DFT results

Within r2SCAN with HSE06 band edges, Ti at an interstitial site in monoclinic ZrO2 (P21/c, No. 14) (remark: a lower state may be missing; an unsure finite-size correction; such peaks were too low in GaN) is found to have a PL peak position for radiative electron capture by the +4 charge state of 1.70 eV. Within r2SCAN, Al at an interstitial site in alpha-Si3N4 (remark: the spin is unsure; a lower state may be missing) is found to have a no. of unpaired e⁻ (charge +3) of 0.0, a no. of unpaired e⁻ (charge +2) of 1, a no. of unpaired e⁻ (charge -2) of 1, a no. of unpaired e⁻ (charge -3) of 0.0, a μ_Al in the PAW sphere at defect charge state q = +2 of 0.28 μ_B and a μ_Al in the PAW sphere at defect charge state q = -2 of 0.00 μ_B. Within rev-vdW-DF2, CH2CHCH2 adsorbed on Ru(0001) is found to have a shortest adsorbate-to-substrate C–Ru bond distance of 2.13 Å, a r_max(C–H), adsorbate-internal bonds of 1.14 Å and an intramolecular C–C bond length of the adsorbed species of 1.45 Å. the gas-phase reaction MnCp(CO)2(PEt3) → MnCp(CO)2 + PEt3 was studied in a collision-limit estimate on ωB97M(2)//PBE0-D3(BJ) (remark: not checked against measurements; far from the other functionals; a ground state's spin is unsure), where its log10 of the upper limit to the high-pressure-limit rate constant (s⁻¹) at 200 °C equals -15.1, its log10 of the upper limit to the high-pressure-limit rate constant (s⁻¹) at 300 °C equals -8.7 and its log10 of the upper limit to the high-pressure-limit rate constant (s⁻¹) at 400 °C equals -4.2. the aqueous cleavage of the Si-Si bond of Si(NH2)3-SiH3 (a cluster model of silicon-rich nitride) by HF (explicit solvation by 3 further H2O, 1 mol dm⁻³ etchant, by an associative mechanism) was studied in LC-ωPBE-D3(BJ)/SMD//B3LYP-D4 (remark: this method missed its lab check), where its ΔG of the product complex vs. separated reactants (25 °C) equals -146.5 kJ mol⁻¹. The reaction Hf* + PMe3(g) → Hf(PMe3)* at a top Hf atom (originally bonded to 5 F and 1 O) on amorphous-phase HfO2, θ(F) = 6.7 nm⁻² (lateral cell area of 1.19 nm²) was studied in RPBE//r2SCAN+rVV10 (remark: not checked against measurements; a state may be metastable; one patch of a glass that a learned potential made; the surface is metastable, as it has a lower form), where its reaction energy of the ligand's uptake equals -0.04 eV. Within r2SCAN, H at an interstitial site in diamond-cubic Ge (at the measured lattice, charge -1, C3v symmetry, local vibrational mode: the highest of 2, mainly a stretch of Ge-H) (remark: the cell may be too small) is found to have a harmonic vibrational wavenumber of 1428 1/cm, an ω_harm (64-site cell, 1 k-point) of 1475 1/cm and a harmonic wavenumber with deuterium substituted for the hydrogen atom of the defect of 1014 1/cm. Ag at a substitutional site in face-centered cubic Al was studied in PBEsol (remark: this method missed its lab check), where its elastic dipole P, with P_ij = P δ_ij (positive for expansion of the host) equals 0.1 eV. substitutional Ru–Se vacancy complex, with Ru at the W site, in freestanding monolayer 2H-WSe2 was studied in r2SCAN+rVV10+SOC (remark: such values missed their lab check), where its (+1/0) level relative to the valence band maximum equals -0.16 eV, its (+1/0) level's depth below the conduction band minimum equals 1.57 eV, its ε(+1/0) − E_vac equals -5.25 eV, its (0/−1) level relative to the valence band maximum equals 1.28 eV, its (0/−1) level's depth below the conduction band minimum equals 0.14 eV and its ε(0/-1) − E_vac equals -3.81 eV. Within r2SCAN, polar orthorhombic (Pca21) ZrO2 with Ca on 3.12% of the cation sites, compensating vacancies on 1.56% of the O sites and uncompensated vacancies on 1.56% of the O sites (stress-free, one quasi-random Zr31CaO62 cell, uniform polarization reversal with oxygen crossing the cation planes, through Pbcm) (remark: not checked against measurements) is found to have a ferroelectric switching energy barrier of 140.5 meV per formula unit, an energy of the switched state referenced to the as-built state, dopants staying on the same sites of 7.9 meV per formula unit and a half the switched polarization along c of 66.7 μC/cm². A Zn atom (neighbours O at 1.97, 1.99 and 1.99 Å; H at 1.63 Å; nearest metal Zn at 2.84 Å; 1.63 Å from the defect) at interstitial H (charge -1; as H on metal; nearest metals Zn at 1.6 Å, Zn at 1.7 Å, Ga at 3.1 Å, In at 3.3 Å and In at 3.3 Å) in amorphous InGaZnO_x (In/Ga/Zn molar ratio 3/1/2) was studied in r2SCAN (remark: such values missed their lab check; a learned potential made the glass; usually not the lowest form at this charge; the sign means little, as η is near 1), where its ⁶⁷Zn NQCC (C_Q) equals 13.0 MHz and its asymmetry parameter of the nuclear quadrupole interaction equals 0.92. Within ωB97M-V/SMD//B3LYP-D4, the first transition state in the aqueous cleavage of the Si-N bond of Si(NHSiH3)(OSiH3)(OH)-NHSiH3 (a cluster model of silicon oxynitride) by HF (3 further explicit waters, etchant at 1 mol/L, associative path; at this point: Si-F forms) is found to have a Si-N Wiberg bond order (bond to the leaving group) of 0.83, an intrinsic atomic orbital (IAO) charge on the Si center of 1.85 e, a q_IAO(leaving N) of -1.19 e and a Wiberg index for the partially formed Si-F bond of 0.13. Within r2SCAN, P incorporated on the Ti sublattice in C54 TiSi2 (Fddd, No. 70) (remark: not checked against measurements) is found to have a relaxation volume of 5.1 Å3, a dE_f/dε for biaxial strain in the (001) plane, tension positive of -71 meV/% and a strain coefficient of the formation energy for uniaxial stress along [100], tension positive of 42 meV/%. An O atom (bonded to 2 Ga and 1 Zn; 3.66 Å from the defect) at an O vacancy holding two H (charge 0; as two H on metals; the missing O was bonded to 2 In and 1 Ga; nearest metals Ga at 1.8 Å, In at 2.3 Å, In at 2.4 Å, Ga at 3.2 Å and Ga at 3.4 Å) in amorphous InGaZnO4 of low density (5.24 g/cm³) was studied in HSE06 on r2SCAN geometries (remark: such values missed their lab check; a learned potential made the glass), where its electric quadrupole coupling constant C_Q of the O-17 nucleus equals 5.48 MHz. Within DLPNO-CCSD(T)/CBS//B3LYP-D4 plus ωB97M-V/SMD solvation, Si-Si bond cleavage in Si(OH)3-SiH3 (a cluster model of silicon) by F⁻ in aqueous solution (no further explicit waters, etchant at 1 mol/L, associative path) (remark: this method missed its lab check; with so few waters the separated reactants lie too high, so the etchant seems too reactive) is found to have a ΔG of the product complex vs. separated reactants (25 °C) of -147.2 kJ mol⁻¹. Within rev-vdW-DF2, Al(CH3CH(CH2)CH3)(Me-amd) adsorbed on Al/Ni-terminated NiAl(110) (Me-amd: N,N'-dimethylacetamidinate) is found to have a q_Bader(ads) of 0.45 e, a work function change upon adsorption at one adsorbate per 1.64 nm² of -0.92 eV and a maximum harmonic vibrational wavenumber of the adsorbate of 3045 1/cm. Within transition-state theory on r2SCAN+rVV10, the reaction Ru(EtCp)2 → Ru(EtCp)* + EtCp* (Ru(EtCp)2 = bis(ethylcyclopentadienyl)ruthenium) at a full inhibitor layer of butylphosphonic acid (bound by BuPO3H2 → PC4H10O3* + ½ H2; 5.9 per nm²) on clean (110) surface of molybdenum (cell footprint 1.54 nm², gas pressure set to 10 Pa) (remark: not checked against measurements; a structure isn't fully relaxed; a surface atom is drawn up, over an unknown barrier; from a constrained structure, not a true saddle; its electronic state is in doubt; the final products' energy is unknown; with estimated vibrations) is found to have a log10 of the net rate per site in s⁻¹ at 150 °C, ignoring competing reactions of -106.0, a log10 of the net rate per site in s⁻¹ at 250 °C, ignoring competing reactions of -86.0 and a log10 of the net rate per site in s⁻¹ at 350 °C, ignoring competing reactions of -72.4. Within PBEsol, charge-compensated Sc-doped tetragonal HfO2 (P42/nmc) with Sc on 6.25% of cation sites and vacancies on 1.56% of O sites (Hf30Sc2O63 SQS supercell, one configuration, matched to the polar phase's (111) plane at -1% biaxial strain, own lowest-energy orientation) (remark: the same calculation in r2SCAN+rVV10 missed its lab check; the tetragonal cell is distorted, and is tetragonal only on average) is found to have a mean static dielectric constant at fixed strain of 33.2, a static ε^S_33 in the film frame, fourfold axis at ~55° to the film normal of 33.0, a minimum principal value of the static relative permittivity tensor at fixed strain of 20.8, a middle eigenvalue of the static dielectric tensor at fixed strain of 36.6 and a maximum principal value of the clamped static dielectric tensor (constant strain) of 42.3. Within r2SCAN+rVV10, the etch step (*NH)(*O)2SiF + CH3F(g) → (*NH)(*O)SiF2 + *OCH3 (CH3F breaking the Si-O back bond; NH in place of one of the site's O neighbours) on α-cristobalite SiO2(101) surface with 4.9 single silanols/nm² (periodic slab with a lateral area of 1.63 nm²) (remark: charges from the smooth valence density) is found to have a transition-state Bader charge summed over all atoms of the incoming gas of -0.14 e and a total Bader charge Q of the gas-derived atoms in the adsorbed-product structure of -0.27 e. orthorhombic NiSi (Pnma, No. 62) (MnP-type cell with c > a > b, balanced biaxial tensile strain in (100), normal direction unconstrained) was studied in r2SCAN (remark: not checked against measurements; not well converged with the k-mesh, so an early peak may not be real), where its ideal biaxial strength (first maximum of the true stress) equals 12.9 GPa, its biaxial ε_eng at σ_peak equals 6.7 % and its ideal biaxial strength normalised to the biaxial modulus (σ_max/M) equals 0.043. Within r2SCAN+rVV10, one Pt atom on free-standing monolayer 1H-MoS2 with Nb in place of one Mo (at the transition state for passing through) is found to have a distance from the sheet's mid-plane of 0.32 Å, an atoms-in-molecules (AIM) charge on Pt of -0.13 e, a Hirshfeld spin moment of Pt of 0.25 μ_B, a total magnetic moment of 1 μ_B, a closest Pt–S distance of 2.27 Å and a closest Pt–Mo distance of 2.42 Å. An O atom (bonded to 1 In and 2 Ga; 2.82 Å from the defect) at an O vacancy holding one H (charge +1; as H on metal; the missing O was bonded to 1 In and 3 Ga; nearest metals Ga at 2.1 Å, Ga at 2.1 Å, In at 2.2 Å, Ga at 2.4 Å and Ga at 3.2 Å) in amorphous In-Ga mixed oxide with a molar In-to-Ga ratio of 1:2 was studied in HSE06 on r2SCAN geometries (remark: such values missed their lab check; a learned potential made the glass), where its electric quadrupole coupling constant C_Q of the O-17 nucleus equals 5.19 MHz. A Zn atom (bonded to 4 O at 1.93 to 2.35 Å) in amorphous InGaZnO_x (In/Ga/Zn molar ratio 1/2/1) (defect-free, melt-quenched sample 1) was studied in r2SCAN (remark: such values missed their lab check; a learned potential made the glass), where its ⁶⁷Zn NQCC (C_Q) equals 38.1 MHz and its asymmetry parameter of the nuclear quadrupole interaction equals 0.33. Within scalar-relativistic r2SCAN, the C + Pt system (two neutral atoms in free space) (positive sign corresponds to δ+ on Pt, lowest electronic state obtained) is found to have a dipole at 0.5 Å internuclear separation of -0.49 D, a dipole at 0.6 Å internuclear separation of -2.86 D, a dipole at 0.7 Å internuclear separation of -5.27 D, a dipole at 0.8 Å internuclear separation of -3.80 D, a dipole at 0.9 Å internuclear separation of -2.74 D and a dipole at 1 Å internuclear separation of -1.81 D. Within r2SCAN+rVV10, the etch step (*Si)SiHCl2 + HCl(g) → *SiH + SiHCl3(g) (HCl breaking the last Si-Si back bond) on Si(111) with a single hydrogen atom chemisorbed on each first-layer silicon atom (periodic slab with a lateral area of 1.15 nm²) is found to have a ΔZPE‡ (relative to the adsorbed state) of -0.05 eV, a ΔZPE (separated reactants → TS) of -0.02 eV, a zero-point vibrational energy (ZPVE) correction to the pre-reaction adsorption energy of 0.03 eV and a zero-point contribution to ΔE_rxn from separated reactants to separated products of 0.05 eV. RuCp2 adsorbed on hydroxylated bixbyite Y2O3(111), with 3.1 bridging OH per nm² (molecularly adsorbed at 0.52 per nm²) was studied in ωB97M-V//r2SCAN+rVV10 (remark: not checked against measurements), where its binding energy to the surface (negative if bound) equals -0.99 eV. the Si + Co system (two neutral atoms in free space) (Φ = V/V_C, with V_C the bare-nucleus Coulomb repulsion, lowest electronic state found) was studied in scalar-relativistic r2SCAN (remark: not checked against measurements), where its screening function of the repulsive pair potential at 0.2 Å equals 0.266, its screening function of the repulsive pair potential at 0.25 Å equals 0.212, its screening function of the repulsive pair potential at 0.3 Å equals 0.166, its screening function of the repulsive pair potential at 0.35 Å equals 0.131, its screening function of the repulsive pair potential at 0.4 Å equals 0.105 and its screening function of the repulsive pair potential at 0.45 Å equals 0.0845. anion dissociation (SeHF⁻ → SeF + H⁻, gas phase) was studied in ωB97M-V//ωB97X-D3(BJ) (remark: not checked against measurements), where its ΔE_diss(0 K) equals 3.37 eV. zinc blende AlN with La on 8.33% of the cation sites (stress-free, one quasi-random Al44La4N48 cell) was studied in HSE06 on r2SCAN+rVV10 geometries (remark: not checked against measurements), where its valence band top measured from that of the wurtzite phase, using anion alignment equals -0.05 eV and its E_CBM − E_CBM(wurtzite), aligned at the anions equals -0.44 eV. O⁻ production by DEA to gas-phase SbO2(OH) with SbO(OH) as the neutral fragment was studied in PBE0-D3(BJ)//ωB97X-D3(BJ) (remark: not checked against measurements), where its thermodynamic threshold energy at 0 K equals 0.75 eV. gaseous Rh(hfac)(C2H4)⁺ (cation of: (ethylene)(hexafluoroacetylacetonato)rhodium) was studied in ωB97M-V//ωB97X-D3(BJ), where its ground-state 2S + 1 value equals 2. Within scalar-relativistic LDA, an isolated pair of neutral Fe and Te atoms (lowest electronic state found, classical scattering by the repulsive part of the potential, by centre-of-mass energy) (remark: not checked against measurements) is found to have a momentum-transfer cross section at 100 eV of 4.37 Å², a momentum-transfer cross section at 300 eV of 2.78 Å², a momentum-transfer cross section at 1000 eV of 1.49 Å² and a momentum-transfer cross section at 3000 eV of 0.788 Å².